Simulation summary

DD-PBE0 on HSE06 geometries gives Ge on In's site next to Zn on In's site in bixbyite In2O3 (Ia-3) (charge +1, spin 1/2, on the In site with 6 O at a mean 2.18 Å and the In site with 6 O at a mean 2.19 Å, about C1 symmetry, nucleus: In with 6 O at 2.14 to 2.26 Å, 4.71 Å from the atom with the most spin) (remark: a lower, rearranged state exists; the isotropic part lacks core polarization) an isotropic ¹¹⁵In hyperfine coupling a of -99.5 MHz and an axial ¹¹⁵In hyperfine coupling b (A∥ = a + 2b) of 3.12 MHz.
ωB97M-V//ωB97X-D3(BJ) predicts that gaseous CrCp(NH2) (name: amido(cyclopentadienyl)chromium) has a change in the cation's energy on relaxing from the neutral's geometry of -0.41 eV.
r²SCAN ΔSCF predicts that the nearest metal to an H on metal at interstitial H (charge -1) in a-InGaZnO4 at a low density of 5.53 g/cm³ (remark: not checked against measurements; a learned potential made the glass; most sites include a lasting rearrangement of the glass; most sites probably have a lower form) has a scatter (1σ) of the core-level Ga 2p binding-energy shift (over 8 sites where that is Ga) of 0.21 eV.
DFT-r2SCAN gives an O atom (bonded to 4 In; 3.68 Å from the defect) at an O vacancy (charge 0; the missing O was bonded to 4 In; nearest metals In at 1.8 Å, In at 2.0 Å, In at 2.4 Å, In at 2.7 Å and In at 3.9 Å) in amorphous indium gallium zinc oxide with an atomic ratio of In:Ga:Zn = 10:1:1 (remark: not checked against measurements; a learned potential made the glass; with the core hole its sign may differ) an initial-state O 1s binding-energy shift (relative to its element's mean in the defect-free film) of -0.56 eV and an initial-state O 1s binding-energy shift (relative to the same atom without the defect) of -0.03 eV.
HISS gives a vacancy of C next to interstitial H in 4H-SiC (P63mc) (on the quasi-cubic site of C, net spin 0 μB at charge +1 and 1 μB at charge 0) (remark: such values missed their lab check) an emission width at 0 K (electron capture at charge +1) of 0.39 eV and an emission width at 0 K (hole capture at charge 0) of 0.39 eV.
DFT-HSE06 predicts that a near-interface O vacancy in a-SiO2/β-Ga2O3(010) (0.4 Å into the amorphous SiO2 from interface 1, at a site bonded to 2 Ga + 1 Si) (remark: one site in one model; not converged with the cell's size; this method missed its lab check) has a transition level above valence band of β-Ga2O3 (+2/0) of 3.10 eV, a transition level below conduction band of β-Ga2O3 (+2/0) of 1.10 eV, a transition level above valence band of amorphous SiO2 (+2/0) of 3.62 eV and a transition level below conduction band of amorphous SiO2 (+2/0) of 3.85 eV.
r²SCAN on HSE06 geometries gives B on Ga's site next to interstitial F in wurtzite GaN (P63mc) (charge 0, spin 1/2, about Cs symmetry, nucleus: Ga with 4 N at 1.92 to 1.95 Å, 1.92 Å from the atom with the most spin) a quadrupole coupling eQVzz/h of ⁶⁹Ga of 25.7 MHz and a net spin on the atom (in its Voronoi cell) of 0.004 electrons.
DFT-HSE06 predicts that a Ga dangling bond (backed by three N) with added O near the interface of Si3N4 on the polar faces of GaN (0.6 Å into the GaN from interface 1, the Ga face, (0001), of GaN against Si3N4) (remark: one site in one model; shallow levels aren't counted; a lower structure may be missing; the passivant also bonds to other atoms; the defect moves or rebonds away from this site) has a stable charge with the Fermi level at the VBM of GaN of 1 e and a stable charge with the Fermi level at the CBM of GaN of -1 e.
HSE06-D3(BJ)//r²SCAN+rVV10 predicts that the ligand transfer O* + BF3 → O-BF2* + F*, which hands F to a top Ga atom (originally bonded to 3 O) on bare β-Ga2O3(010) (1.37 nm² cell) (remark: not checked against measurements; the surface is metastable, as it has a lower form) has an adsorption energy before reaction (negative if bound) of -2.38 eV and a reaction energy (from the separated reactants to the product) of -2.69 eV.
LAK on r²SCAN geometries predicts that an O atom (neighbours Zn at 1.91 Å (which has 4 O), Zn at 2.05 Å (5 O), In at 2.16 Å (5 O), In at 2.42 Å (5 O); 2.99 Å from the defect) at an O vacancy holding two H (charge 0; as two H on metals; the missing O was bonded to 2 In and 2 Zn; nearest metals Zn at 1.8 Å, In at 2.2 Å, In at 2.4 Å, Zn at 2.6 Å and Ga at 3.3 Å) in amorphous indium gallium zinc oxide with an atomic ratio of In:Ga:Zn = 1:1:2 (remark: such values missed their lab check; a learned potential made the glass) has a quadrupole coupling C_Q of ¹⁷O of 1.01 MHz and a field-gradient asymmetry η of 0.64.
DFT-r2SCAN predicts that interstitial Ti in monoclinic HfO2 (P21/c) (charge 0) (remark: the ground state's spin is unsure) has a Bader charge of O (mean over 2 atoms 3.2 Å from the defect's centre) of -1.37 e, a Bader charge of Hf (one atom 3.2 Å from the defect's centre) of 2.62 e, a Bader charge of O (one atom 3.3 Å from the defect's centre) of -1.36 e and a Bader charge of Hf (one atom 3.4 Å from the defect's centre) of 2.63 e.
r²SCAN ΔSCF on r²SCAN+rVV10 geometries gives an N atom (in C2H8NSi; bonded to 2 C and Si, and to Al of the surface) of reacted SiH3(NMe2) (split into C2H8NSi (on Al and N) and H (on Al)) on pristine AlN (10-10) facet (coverage 1.08 per nm²) (remark: its lab check passed, but had no case like this; other products may be lower) a core-level N 1s binding energy (from the vacuum level of the adsorbate-free surface, calibrated to one measured line) of 404.83 eV, a core-level N 1s binding-energy shift (relative to the substrate's own line) of 3.73 eV, an initial-state part of the N 1s shift (relative to the substrate's own line) of 3.01 eV and a final-state (screening) part of the N 1s shift (relative to the substrate's own line) of 0.72 eV.